Computed values

formula  space group  case  method  result  measured
Na4In3RhSe8  R-3m  -  rev-vdW-DF2  calculated bandgap energy 0.49 eV  -
chalcopyrite AgGaSe2  I-42d  Hf_Ag, 1 of 8 replaced  GGA-PBEsol  calculated largest gap near EF 0.282 eV; calculated energy gap between occupied and unoccupied states 0.000 eV  undoped AgGaSe2 (I-42d): band gap 1.83 eV
Ti3Nb3Al10  Cmmm  neutral Al vacancy (next to 6 Al, 2 Nb and 4 Ti), 32-atom cell, from the pure elements  r²SCAN  energy of formation 2.70 eV  -
magnesium molybdenum fluoride (MgMoF6)  C2/m  -  HSE06+D3  calculated bandgap energy 2.25 eV  -